Calculated properties

compound, space group, method, result
Cr2ScTe4, "C2/m, #12", r2SCAN+rVV10, principal component of the electric field gradient at the scandium site 1.14 ×10²¹ V/m²; Sc quadrupolar asymmetry parameter η_Q 0.60; unsigned quadrupole coupling constant (QCC) of Sc 6.07 MHz; position of the highest-frequency peak in the scandium NQR spectrum 1.25 MHz; principal component of the electric field gradient at the chromium site -0.84 ×10²¹ V/m²; Cr quadrupolar asymmetry parameter η_Q 0.14
Pd3Sn4Sr2Zn, "P-4m2, #115", DFT-r2SCAN, "plasma energy ħω_p 4.93 eV; Fermi velocity v_F (rms) 7.21 ×10⁵ m/s; ρ_0 × λ 15.0 ×10⁻¹⁶ Ω m²; minimum unscreened plasma frequency 3.66 eV; ω_p,max 5.46 eV; ρλ product along the best axis 12.2 ×10⁻¹⁶ Ω m²"